Simulation summary

Calculations on Hf3ZrNb2N6 in P3m1 (-2% biaxial strain in the (0001) plane) with DFT (PBE) yield a volume per atom of 11 Å³/atom.

With PET-OMat-S+D3(BJ) (machine-learned potential), we obtain for indium aluminum nitride (InAl2N3) in Cm (under biaxial strain of -1.6% in the (100) plane) an E_strained − E_unstrained of 6.096 meV/atom and an avg. in-plane stress (+ = tension) of -5.199 GPa.